{"formula": "NbGe2", "sg": "P3212", "case": "substitutional Mo impurity at the Nb site (Mo_Nb), 1 of 9 replaced", "xc": "PET-OMat-S (machine-learned potential)", "substitution energy E_sub [eV]": 0.8}